thermal atomic layer deposition of Al₃Ta from sequential pulses of TaF₅, Al(N(CH₃)₂)3 and H₂ on the Al-terminated Al₃Ta(110) surface, doses: 10 Pa for 2 s then 100 Pa for 10 s then 100 Pa for 10 s, with 5 s purges | a mean-field microkinetic model on optB88-vdW//rev-vdW-DF2 (worse than guessing on published processes) (remark: this model missed its lab check; saturation is unsure, as dense layers rebuild the surface; self-limited growth, with solid TaC favoured; the amount may depend on the film's assumed reach; the outcome rests on a by-product's vapour pressure, which is very unsure) | net Al growth per cycle at 300 °C: 11 atoms/nm² | net Ta growth per cycle at 300 °C: 5.6 atoms/nm²
thermal ALD of IrAl on the Al/Ir-terminated (110) surface of IrAl (first half-cycle Ir(CH₂CHCH₂)(CO)₃, second half-cycle AlH₃(N(CH₃)₃)), doses: 10 Pa for 2 s then 100 Pa for 10 s, with 5 s purges | a mean-field microkinetic model on optB88-vdW//rev-vdW-DF2 (worse than guessing on published processes) (remark: this model missed its lab check; growth from the precursor alone may be false; the model has no sink for the precursor's carbon, so any that stays limits growth; the cycles deposit an excess of the co-reactant's metal, off the film's composition, with solid C favoured; the amount may depend on the film's assumed reach; the co-reactant alone keeps depositing its own metal) | net Al growth per cycle at 400 °C: 1.1e+07 atoms/nm² | net Ir growth per cycle at 400 °C: 7.1 atoms/nm²